| formula | symmetry | system | theory | remark | ΔE with respect to the FM-initialized state [meV per V atom] |
|---|---|---|---|---|---|
| VNbO4 | Pmma | no spin | PBE+U | doubtful: it includes the strain energy of another functional's geometry | 1035 |